Simulation summary

According to DFT-r2SCAN, MnPdNi10 [C2/m] has a density of 9.259 g/cm³, a mean distance to the nearest neighbour of 2.458 Å, a lattice constant a of 7.111 Å, a lattice constant b of 7.105 Å, a lattice constant c of 5.605 Å and a β of the conventional cell of 108.6 °. At the DFT-r2SCAN level, CuAl2S3Br [#8] shows a density of 3.246 g/cm³, a mean distance to the nearest neighbour of 2.261 Å, a lattice constant a of 12.45 Å, a lattice constant b of 3.696 Å, a lattice constant c of 6.611 Å and a β of the conventional cell of 99.02 °. According to DFT-r2SCAN, Hf2LiGa [#225] has a density of 10.15 g/cm³, a mean distance to the nearest neighbour of 2.846 Å, a lattice constant a of 6.572 Å and a mean distance from the Li site to its 8 nearest neighbours of 2.846 Å. In the lab, unstrained BAs (zincblende, F-43m) shows a density of 5.22 g/cm³ (300 K). According to DFT-HSE06, zinc blende boron arsenide (-3% strain applied along the [001] axis) has a density of 5.335 g/cm³, a mean distance to the nearest neighbour of 2.055 Å, a shortest distance from As to its first shell of neighbours of 2.055 Å, a longest distance from As to its first shell of neighbours of 2.055 Å and a mean transverse strain of 0.641 %. At the DFT-HSE06 level, ordered Sc0.5Al0.5N [#129] shows a density of 4.187 g/cm³, a mean distance to the nearest neighbour of 2.004 Å, a lattice constant a of 3.069 Å, a lattice constant c of 8.419 Å and a mean distance from the Al site to its 6 nearest neighbours of 2.110 Å. At the DFT-r2SCAN level, ordered IrAl0.5Ga0.5 [#225] shows a density of 14.67 g/cm³, a mean distance to the nearest neighbour of 2.606 Å, a lattice constant a of 6.017 Å and a mean distance from the Al site to its 8 nearest neighbours of 2.606 Å. At the r2SCAN+D3(BJ) level, GeSn2S3Se3 [#146] shows a density of 5.053 g/cm³, a mean distance to the nearest neighbour of 2.519 Å, a lattice constant a of 6.349 Å, a lattice constant c of 18.16 Å and a mean distance from the Ge site to its 3 nearest neighbours of 2.466 Å. At the DFT-PBEsol level, CaSnS2 [#129] shows a density of 3.985 g/cm³, a mean distance to the nearest neighbour of 2.821 Å, a lattice constant a of 4.029 Å, a lattice constant c of 11.44 Å and a mean distance from the Ca site to its 6 nearest neighbours of 2.838 Å. At the DFT-r2SCAN level, AgAuCuTaTe4 [#16] shows a density of 7.308 g/cm³, a mean distance to the nearest neighbour of 2.632 Å, a lattice constant a of 6.055 Å, a lattice constant b of 6.188 Å, a lattice constant c of 6.427 Å and a mean distance from the Ta site to its 10 nearest neighbours of 2.941 Å. According to DFT-r2SCAN, SrAg2Y [Fm-3m] has a density of 6.232 g/cm³, a mean distance to the nearest neighbour of 3.238 Å, a lattice constant a of 7.477 Å and a mean distance from the Ag site to its 8 nearest neighbours of 3.238 Å. According to DFT-r2SCAN, ordered Mg0.6Zn0.3Cd0.1 [#8] has a density of 3.781 g/cm³, a mean distance to the nearest neighbour of 2.685 Å, a lattice constant a of 7.157 Å, a lattice constant b of 7.928 Å, a lattice constant c of 7.172 Å and a β of the conventional cell of 101.3 °. According to DFT-r2SCAN, Li3SbSe4 [#215] has a density of 3.003 g/cm³, a mean distance to the nearest neighbour of 2.547 Å, a lattice constant a of 6.329 Å and a mean distance from the Sb site to its 4 nearest neighbours of 2.477 Å. At the DFT-r2SCAN level, Mg3Pt2Ag [#123] shows a density of 9.678 g/cm³, a mean distance to the nearest neighbour of 2.745 Å, a lattice constant a of 3.033 Å, a lattice constant c of 10.65 Å and a mean distance from the Pt site to its 14 nearest neighbours of 2.924 Å. At the DFT-PBEsol level, HfTi2Zn [P4/mmm] shows a density of 8.409 g/cm³, a mean distance to the nearest neighbour of 2.865 Å, a lattice constant a of 4.052 Å, a lattice constant c of 4.085 Å and a mean distance from the Zn site to its 12 nearest neighbours of 2.873 Å. At the DFT-r2SCAN level, ZnSn [#221] shows a density of 7.163 g/cm³, a mean distance to the nearest neighbour of 3.026 Å, a lattice constant a of 3.495 Å and a mean distance from the Zn site to its 8 nearest neighbours of 3.026 Å. According to DFT-r2SCAN, InGa2Al3As4Bi2 [#8] has a density of 5.482 g/cm³, a mean distance to the nearest neighbour of 2.526 Å, a lattice constant a of 15.66 Å, a lattice constant b of 4.207 Å, a lattice constant c of 10.07 Å and a β of the conventional cell of 105.9 °. According to DFT-HSE06, Cu2TaNbO6 [#12] has a density of 5.851 g/cm³, a mean distance to the nearest neighbour of 1.843 Å, a lattice constant a of 9.568 Å, a lattice constant b of 8.554 Å, a lattice constant c of 6.898 Å and a β of the conventional cell of 87.82 °. According to DFT-PBEsol, In3AlNSb3 [#8] has a density of 6.330 g/cm³, a mean distance to the nearest neighbour of 2.443 Å, a lattice constant a of 14.15 Å, a lattice constant b of 3.120 Å, a lattice constant c of 9.147 Å and a β of the conventional cell of 102.8 °. According to DFT-r2SCAN, BeZnSi2Bi4 [#82] has a density of 6.942 g/cm³, a mean distance to the nearest neighbour of 2.603 Å, a lattice constant a of 6.138 Å, a lattice constant c of 12.27 Å and a mean distance from the Bi site to its 4 nearest neighbours of 2.659 Å. At the DFT-r2SCAN level, MgAgVO4 [I-4] shows a density of 3.830 g/cm³, a mean distance to the nearest neighbour of 1.840 Å, a lattice constant a of 4.925 Å, a lattice constant c of 8.833 Å and a mean distance from the Mg site to its 4 nearest neighbours of 1.941 Å. According to DFT-r2SCAN, SrCa2MgO4 [Cmmm] has a density of 3.958 g/cm³, a mean distance to the nearest neighbour of 2.320 Å, a lattice constant a of 6.736 Å, a lattice constant b of 9.510 Å, a lattice constant c of 3.355 Å and a mean distance from Ca to its 6 nearest neighbours of 2.381 Å. At the DFT-r2SCAN level, Na4Ag2Br5Cl [Cmmm] shows a density of 4.127 g/cm³, a mean distance to the nearest neighbour of 2.835 Å, a lattice constant a of 5.862 Å, a lattice constant b of 17.40 Å, a lattice constant c of 5.861 Å and a mean distance from Cl to its 6 nearest neighbours of 2.868 Å. At the DFT-PBEsol level, CdMg4O5 [I-4m2] shows a density of 3.786 g/cm³, a mean distance to the nearest neighbour of 2.001 Å, a lattice constant a of 3.295 Å and a mean distance from the Mg site to its 4 nearest neighbours of 1.984 Å. At the DFT-r2SCAN level, HgZn4S3Se2 [#160] shows a density of 5.418 g/cm³, a mean distance to the nearest neighbour of 2.385 Å, a lattice constant a of 3.932 Å, a lattice constant c of 49.17 Å and a mean distance from the Hg site to its 4 nearest neighbours of 2.589 Å. At the DFT-PBEsol level, PdV2O6 [#12] shows a density of 3.773 g/cm³, a mean distance to the nearest neighbour of 1.739 Å, a lattice constant a of 14.12 Å, a lattice constant b of 3.585 Å, a lattice constant c of 5.292 Å and a β of the conventional cell of 90.88 °. At the DFT-r2SCAN level, beryllium peroxide (BeO2) [#205] (+1% equibiaxial strain in (001)) shows a density of 3.445 g/cm³, a mean distance to the nearest neighbour of 1.572 Å, a shortest distance from Be to its first shell of neighbours of 1.798 Å, a longest distance from Be to its first shell of neighbours of 1.839 Å and a strain normal to the (001) plane of -0.838 %. According to DFT-HSE06, K2SeCl4 [#139] has a density of 2.266 g/cm³, a mean distance to the nearest neighbour of 2.689 Å, a lattice constant a of 7.237 Å, a lattice constant c of 8.367 Å and a mean distance from the Se site to its 4 nearest neighbours of 2.442 Å. When TaGe2 (CrSi2 type, P6222) is measured, the density is 11.392 g/cm³ (X-ray density). At the DFT-r2SCAN level, tantalum digermanide (TaGe2) [#70] shows a density of 11.15 g/cm³, a mean distance to the nearest neighbour of 2.612 Å, a lattice constant a of 4.967 Å, a lattice constant b of 8.812 Å, a lattice constant c of 8.876 Å and a mean distance from the Ta site to its 10 nearest neighbours of 2.814 Å. According to DFT-r2SCAN, ZnCd2Al2Te6 [#1] has a density of 5.060 g/cm³, a mean distance to the nearest neighbour of 2.650 Å, a lattice constant a of 7.663 Å, a lattice constant b of 7.670 Å, a lattice constant c of 8.387 Å and a mean distance from the Te site to its first shell of neighbours of 2.724 Å. According to DFT-r2SCAN, Ba3Ti2S7 [#139] has a density of 4.171 g/cm³, a mean distance to the nearest neighbour of 2.621 Å, a lattice constant a of 4.796 Å, a lattice constant c of 25.34 Å and a mean distance from the Ti site to its 6 nearest neighbours of 2.420 Å. At the DFT-r2SCAN level, In5GaAs6 [#156] shows a density of 5.488 g/cm³, a mean distance to the nearest neighbour of 2.596 Å, a lattice constant a of 4.259 Å, a lattice constant c of 21.06 Å and a mean distance from the As site to its 4 nearest neighbours of 2.617 Å. According to DFT-r2SCAN, MgCd3HgS5 [R3m] has a density of 4.804 g/cm³, a mean distance to the nearest neighbour of 2.518 Å, a lattice constant a of 4.135 Å, a lattice constant c of 50.59 Å and a mean distance from the S site to its 4 nearest neighbours of 2.532 Å.